Simulation summary

Zn$_2$CuNiAu$_2$Ti$_2$ [P$\bar{4}$m2, no. 115]
functional: DFT-r2SCAN
D$_{calc}$: 10.60 g/cm³
mean distance to the closest neighbouring atom: 2.649 Å
average Au-site bond length (8 nearest neighbors): 2.664 Å

BiSbS$_2$O$_2$ [Cmcm, no. 63]
functional: DFT-HSE06
V/N: 18 Å3/atom

CdSnSeO6 [P312]
functional: DFT-HSE06
calculated E$_{gap}$: 2.9 eV

o-MAX AlMo$_2$TiC$_2$
functional: DFT-PBEsol
lowest zone-center optical phonon frequency (negative if imaginary): 69.92 cm⁻¹
phonon-limited basal-plane resistivity at room temperature: 35.88 μΩ·cm
ρ$_{ph}$(300 K) along c: 83.91 μΩ·cm
dimensionless electron–phonon coupling λ$_{el}$-ph: 0.457
electron mean free path (EMFP) at room temperature: 3.936 nm